With r2SCAN+rVV10, we obtain for one N2 molecule in InGaZnO$_{4}$ in non-crystalline form (at one cell's bottleneck, in a ring of 4 In, 2 Zn and 6 O atoms, centred 1.84 Å from the nearest atom of the undisturbed glass, closest contact N to Zn 2.06 Å, at the transition state) (remark: a learned potential made the glass; bonds of the glass change; a lower path may be missing) a Bader charge q$_{mol}$ of the molecule of -0.16 e, a molecular bond length of 1.118 Å, a greatest distance moved by any atom of the glass of 1.12 Å and an energy cost of deforming the glass of 2.77 eV.
With r2SCAN+rVV10, we obtain for one HF molecule in SiO$_{2}$ glass of ordinary density modelled by the bond-switching method (at one cell's bottleneck, in a ring of 8 Si and 8 O atoms, centred 1.98 Å from the nearest atom of the undisturbed glass, closest contact H to O 1.60 Å, at the transition state) (remark: the glass is a bond-switching model) a Bader charge q$_{mol}$ of the molecule of -0.05 e, a molecular bond length of 0.951 Å, a greatest distance moved by any atom of the glass of 0.53 Å and an energy cost of deforming the glass of 0.33 eV.
With r2SCAN+rVV10, we obtain for one H2 molecule in In$_{2}$O$_{3}$ in non-crystalline form (at one cell's lowest site, centred 2.06 Å from the nearest atom of the undisturbed glass, closest contact H to O 1.80 Å, at rest) (remark: a learned potential made the glass; for the intact gas, which may also react with the glass) a Bader charge q$_{mol}$ of the molecule of -0.02 e, a molecular bond length of 0.779 Å, a greatest distance moved by any atom of the glass of 0.13 Å and an energy cost of deforming the glass of 0.05 eV.
Calculations on one N2 molecule in As$_{2}$Se$_{3}$ in non-crystalline form (at one cell's bottleneck, centred 2.2 Å from the nearest atom of the undisturbed glass, closest contact N to As 2.96 Å, at the transition state) with r2SCAN+rVV10 (remark: a learned potential made the glass; a lower path may be missing) yield a Bader charge q$_{mol}$ of the molecule of -0.11 e, a molecular bond length of 1.116 Å, a greatest distance moved by any atom of the glass of 1.17 Å and an energy cost of deforming the glass of 0.61 eV.
Calculations on one NH3 molecule in silicon-rich amorphous SiN:H network in which H makes up 13% of the atoms (Si$_{52}$N$_{56}$H$_{16}$ cell) (at one cell's lowest site, centred 2.31 Å from the nearest atom of the undisturbed glass, closest contact N to Si 1.99 Å, at rest) with r2SCAN+rVV10 (remark: the glass is a bond-switching model; for the intact gas, which may also react with the glass) yield a Bader charge q$_{mol}$ of the molecule of 0.00 e, a longest intramolecular bond length of 1.029 Å, a greatest distance moved by any atom of the glass of 0.34 Å and an energy cost of deforming the glass of 0.75 eV.
With r2SCAN+rVV10, we obtain for one Cl2 molecule in methylated silica glass (SiCOH) with equal numbers of methyl groups and Si atoms (simulation cell Si$_{22}$C$_{22}$O$_{33}$H$_{66}$) (at one cell's lowest site, centred 2.24 Å from the nearest atom of the undisturbed glass, closest contact Cl to O 2.68 Å, at rest) (remark: the glass is a bond-switching model; for the intact gas, which may also react with the glass) a Bader charge q$_{mol}$ of the molecule of -0.05 e, a molecular bond length of 2.000 Å, a greatest distance moved by any atom of the glass of 1.24 Å and an energy cost of deforming the glass of 0.20 eV.